BaAlSi (P-6m2) by r2SCAN -> unscreened Drude plasma energy 3.37 eV, minimum principal-axis bare plasma energy ħω_p,min 2.29 eV, lowest-energy plasmon 11.21 eV, interband transition threshold 0.69 eV, α_s (opaque sample) 61 %, VLT (10 nm film) 38 %
SnPd6Ba2B (R-3m, #166) by r2SCAN -> unscreened Drude plasma energy 2.85 eV, minimum principal-axis bare plasma energy ħω_p,min 2.76 eV, lowest-energy plasmon 10.96 eV, α_s (opaque sample) 46 %, VLT (10 nm film) 30 %, width of the energy range where the principal components of Re ε differ in sign 0.00 eV
Pr3Ni6Si2 (Im-3m) by r2SCAN -> unscreened Drude plasma energy 1.50 eV, lowest-energy plasmon 14.58 eV, plasmonic figure of merit −ε′/ε″ at 633 nm 0.56, α_s (opaque sample) 39 %, VLT (10 nm film) 27 %, average interband ε₂ between 800 and 2500 nm 47
MoNiB (P21/m) by r2SCAN -> unscreened Drude plasma energy 2.28 eV, minimum principal-axis bare plasma energy ħω_p,min 2.07 eV, lowest-energy plasmon 23.33 eV, α_s (opaque sample) 41 %, VLT (10 nm film) 15 %, width of the energy range where the principal components of Re ε differ in sign 0.00 eV